First-principles data

1. Mo2V5 (001) surface in C2/m, terminated by a half layer of V over V, Mo, V, V and Mo: DFT-r2SCAN mean in-plane tensile surface stress 2.1 N/m